{"compound": "amorphous In-Zn oxide (In:Zn = 1:2)", "system": "In atom (bonded to 6 O; 3.63 Å from the defect) at two interstitial H from a split H2 (charge 0; as one H on metal and a hydroxyl; the metals nearest to either H are Zn at 1.6 Å, Zn at 2.4 Å, Zn at 2.4 Å, Zn at 2.5 Å and In at 2.6 Å)", "method": "LAK on r²SCAN geometries", "remark": "such values missed their lab check, which had only other elements; a learned potential made the glass", "quadrupole coupling C_Q of ¹¹⁵In [MHz]": 199}
{"compound": "reactant complex of the gas-phase ligand exchange Cu(acac)2 + SiCl4 → Cu(acac)Cl + SiCl3OC(CH3)(CHC(CH3)(O))", "system": "doublet; acac: acetylacetonate", "method": "ωB97X-D3(BJ)", "entropy at 298 K and 1 bar relative to the separated reactants [J/(mol K)]": -147.7, "total Hirshfeld charge on the first reactant's atoms [e]": -0.06, "net spin population on the first reactant's atoms": 1.00}
{"compound": "a-InGaO (In:Ga = 1:5)", "system": "O atom (bonded to 3 Ga; 2.42 Å from the defect) (the higher in coupling of 2 such) at an O vacancy with two H 4.2 and 7.2 Å away (charge +2; as one H on metal and a hydroxyl; the missing O was bonded to 3 Ga; the metals nearest to the vacant site are Ga at 1.9 Å, Ga at 2.2 Å, Ga at 2.3 Å, Ga at 3.0 Å and Ga at 3.0 Å)", "method": "HSE06 on r²SCAN geometries", "remark": "such values missed their lab check; a learned potential made the glass", "quadrupole coupling C_Q of ¹⁷O [MHz]": 5.97}
{"compound": "Mn_2 cluster on the clean wurtzite ZnO(10-10) surface", "system": "lowest form found, unreacted with the surface", "method": "HSE06+D3(BJ)//r²SCAN+rVV10", "remark": "the same calculation in r2SCAN+rVV10 missed its lab check; the program warned about an electronic state", "binding energy per atom against free atoms (positive if bound) [eV]": 2.13}
{"compound": "amorphous indium gallium zinc oxide with an atomic ratio of In:Ga:Zn = 1:1:2", "system": "O atom (bonded to 1 Ga and 2 Zn; 3.90 Å from the defect) at interstitial H (charge -1; as a hydroxyl; nearest metals Zn at 2.4 Å, Zn at 2.5 Å, Zn at 2.5 Å, Ga at 2.5 Å and Zn at 2.9 Å)", "method": "r²SCAN", "remark": "such values missed their lab check; a learned potential made the glass; it may ionize in a larger cell; metals trap two of the electrons, and in HSE06 such forms are almost never as stable as charge +1", "quadrupole coupling C_Q of ¹⁷O [MHz]": 4.20, "field-gradient asymmetry η": 0.15}
{"compound": "Ta at the Ir(111)/α-quartz SiO2(0001) coincidence interface with O-terminated SiO2", "system": "one solute atom per 0.83 nm², matched at 13:4 surface cells, rotated by 13.9°, SiO2 strained by -0.4% and -0.4%", "method": "RPBE", "remark": "not checked against measurements; an idealized interface, with no sites tried inside the SiO2; the partner has distorted; may depend strongly on the coverage", "segregation energy from a substitutional site in bulk Ir (negative if bound) (most stable site) [eV]": -1.80}
{"compound": "clean Si(001)-2×1, strained by +3.0% in its plane", "system": "reaction N (adatom) + Si (top layer) → N (top layer) + Si (adatom) (incorporation of an adatom), 2.51 nm² cell", "method": "r²SCAN+rVV10", "remark": "a bare dimer is flat rather than buckled in some state; its electronic state is in doubt; on this stretched face a flat dimer may be lower", "mean length of the N atom's bonds to the host (in the top layer) [Å]": 1.83}
{"compound": "a parallel bilayer of CdCl2 on ZrSe2 in AbC CaB stacking", "system": "sites lettered from the bottom, anions in capitals, strained to a common lattice", "method": "optB86b-vdW", "remark": "not checked against measurements", "electrostatic potential step (vacuum above minus below) [mV]": 94.0}
{"compound": "the reaction CH2C(O)CHC* → CH2CCHC* + O* on Al-terminated Ni2Al3(10-11)", "method": "rev-vdW-DF2", "C-O distance in the transition state (breaking bond) [Å]": 2.03, "magnitude of the transition state's imaginary frequency (rigid slab) [cm-1]": 407, "net Bader charge on the adsorbate in the transition state [e]": -4.44, "zero-point correction to the forward barrier [eV]": -0.11}
{"compound": "clean aluminum (111) surface", "system": "ordered monolayer of the alkyne C20H38 (R-C≡CH → RCC* + ½ H2, R = octadecyl), 3.63 molecules per nm², 1 per cell", "method": "rev-vdW-DF2", "number of gauche bonds in the tails [per cell]": 0, "mean number of bonds to the surface [per molecule]": 2, "mean bond length from the molecule's C to the surface's Al [Å]": 2.17}
{"compound": "dissociation of adsorbed SiH2Cl2 into SiHCl2* and H* on the Ru/Si-terminated (110) surface of CsCl-type RuSi at an extra Si precoverage of 14.4 nm⁻²", "system": "0.97 nm² cell", "method": "harmonic transition-state theory on r²SCAN+rVV10//rev-vdW-DF2", "remark": "the same calculation in rev-vdW-DF2 missed its lab check on clean surfaces' barriers; the surface itself rearranges", "log10 of the backward rate constant in s⁻¹ (300 °C, per site at unit coverages)": 2.9}
{"compound": "amorphous Sc2O3", "system": "one N2 molecule, at one cell's bottleneck, in a ring of 5 Sc and 5 O atoms, centred 1.62 Å from the nearest atom of the undisturbed glass, closest contact N to O 2.15 Å, at the transition state", "method": "r²SCAN+rVV10", "remark": "a learned potential made the glass; bonds of the glass change; for the intact gas, which may also react with the glass; the gas is partly an ion, which semilocal DFT favours; a lower path may be missing", "harmonic wavenumber of the guest with the glass held still (highest mode) [cm-1]": 2260, "harmonic wavenumber of the guest with the glass held still (2nd highest mode) [cm-1]": 410, "harmonic wavenumber of the guest with the glass held still (3rd highest mode) [cm-1]": 390, "harmonic wavenumber of the guest with the glass held still (4th highest mode) [cm-1]": 290, "harmonic wavenumber of the guest with the glass held still (5th highest mode) [cm-1]": 270}
{"compound": "CF2 adsorbed on bare GaP(110)", "system": "coverage 0.80 per nm², intact", "method": "r²SCAN+rVV10", "remark": "a bond of the surface opens", "net Bader charge on the adsorbate [e]": -0.93, "vacuum level shift on adsorption [eV]": 0.28}
{"compound": "tetragonal Ti2N", "space_group": "P4_2/mnm, tetragonal", "system": "Rh-on-Ti substitution (Rh_{Ti}), rich limits set by the pure elements or spontaneous vacancies, ignoring other compounds", "method": "r²SCAN", "remark": "not checked against measurements", "solution energy (Ti-rich, Rh from bulk Rh) [eV]": 2.11, "solution energy (N-rich, Rh from bulk Rh) [eV]": -0.10}
{"compound": "formation of SiCl(CH2)(CH3)2 and HCl from SiCl(CH3)3 and a free Cl atom via gas-phase abstraction", "method": "r²SCAN-D4//ωB97X-D3(BJ)", "reaction enthalpy at 298 K [kJ/mol]": -20.4}
{"compound": "ligand redistribution BBr3(g) + SiH2Cl2(g) → BHBr2(g) + SiHBrCl2(g)", "method": "transition-state theory with Eckart tunneling on PBE0-D3(BJ)//ωB97X-D3(BJ)", "remark": "not checked against measurements", "log10 of the rate constant in cm³ molecule⁻¹ s⁻¹ (100 °C, high-pressure limit)": -24.2, "log10 of the rate constant in cm³ molecule⁻¹ s⁻¹ (200 °C, high-pressure limit)": -22.3, "log10 of the rate constant in cm³ molecule⁻¹ s⁻¹ (300 °C, high-pressure limit)": -21.0, "log10 of the rate constant in cm³ molecule⁻¹ s⁻¹ (400 °C, high-pressure limit)": -20.1}
{"compound": "trigonal Al3Pt2", "space_group": "P-3m1, trigonal", "method": "PBEsol on rescaled r²SCAN geometries", "remark": "not checked against measurements", "bulk ballistic conductance per area at 300 K (along [10-10]) [×10¹⁵ S/m²]": 0.486}
{"compound": "O vacancy close to the o-Hf0.5Zr0.5O2(100)/a-Al2O3 heterointerface", "system": "4.2 Å into the amorphous Al2O3 from interface 1, at a site bonded to 3 Al, Fermi level at the VBM of orthorhombic Hf0.5Zr0.5O2, against O2 molecules", "method": "HISS", "remark": "one site in one model; not converged with the cell's size; a lower structure may be missing; not checked against measurements", "formation energy (charge +2) [eV]": -1.72}
{"compound": "polar o-ZrO2 co-doped on the cation sublattice with Mg (6.25%) and Mo (6.25%)", "system": "stress-free, one quasi-random Zr28Mg2Mo2O64 cell", "method": "HSE", "remark": "not checked against measurements", "computed band gap (counting any defect levels) [eV]": 3.49}
{"compound": "a shorted capacitor of wurtzite Zn0.67Mg0.33O (0001) between Al-ended RuAl(001) electrodes", "system": "8 cation planes thick, ordered alloy with zigzag chains of the rarer cation, CsCl-type RuAl strained to fit the film, abrupt single-domain model", "method": "r²SCAN+rVV10", "remark": "not checked against measurements; the electrode is strained by up to 5.9%; sensitive to the k-mesh; carriers spilled into the film in r2SCAN+rVV10, so barriers and fields reflect a pinned band edge, not the interface", "out-of-plane electric field in the film (negative if it opposes the polarization) [MV/cm]": -1.8}
{"compound": "GeS2 (amorphous)", "system": "reaction Ge-S + HCl → Ge-Cl + H-S of one molecule with one Ge-S bond, at one 2.14 Å bond picked for a low product, with the attacked Ge bonded to 3 S, and the leaving S to 2 Ge at an angle of 104° to the bond", "method": "r²SCAN+rVV10", "remark": "a learned potential made the glass; the molecule splits at another bond first; the attacked bond doesn't fully break", "computed gap of the cell at Γ (in the product) [eV]": 1.64}
{"compound": "the reaction Ti(N(CH3)2)3(Cp)* → Ti(N(CH3)2)2(Cp)* + N(CH3)2* on Si/Ti-terminated C54-TiSi2(131) (axes a < b < c)", "method": "harmonic transition-state theory on RPBE//rev-vdW-DF2", "log10 of the backward rate constant in s⁻¹ (300 °C, per site at unit coverages)": -10.5, "log10 of the reaction probability per collision from the gas (300 °C)": -16.7}
{"compound": "the reaction H2O* → OH* + H* on Ru(10-15) precovered with 2.2 tmm per nm²", "system": "1.35 nm² cell, tmm: trimethylenemethane", "method": "RPBE//rev-vdW-DF2", "remark": "the layer has a lower arrangement that the search missed; counts from the reactant's rearranged layer; the search may have missed a lower arrangement of the layer; any barrier to entering the layer is left out", "energy of the transition state relative to the gas-phase reactant [eV]": 0.65}
{"compound": "α-cristobalite SiO2(101) with 4.9 single silanols per nm²", "system": "band of the antisymmetric C-H stretch of CH3 bonded to Si (6 modes per cell) at the reacting site before the step O-SiMe3* + MgCp2 → O-Mg(C5H5)* + Si(C5H5)Me3 (earlier: SiMe3(NMe2) binds at O-H and loses NMe2 as HNMe2), 1.6 nm² cell", "method": "r²SCAN+rVV10", "remark": "such values missed their lab check in r2SCAN+rVV10", "harmonic wavenumber of the band's lowest mode [cm-1]": 3089, "harmonic wavenumber of the band's highest mode [cm-1]": 3098, "harmonic wavenumber (as seen by a field normal to the surface) [cm-1]": 3097, "harmonic wavenumber (as seen by a field parallel to the surface) [cm-1]": 3091}